First-principles data

crystal  space group  system  method  zinc-67 nuclear quadrupole coupling constant (NQCC) [MHz]  atomic spin population (Voronoi partitioning) [electrons]
wurtzite ZnO  P63mc  vacancy of O next to a vacancy of Zn, charge +1, spin 1/2, about C1 symmetry, nucleus: Zn with 4 O at 1.93 to 2.00 Å, 2.0 Å from the atom with the most spin, the higher in isotropic coupling's size of 2 such  r2SCAN on HSE06 geometries  9.25  0.015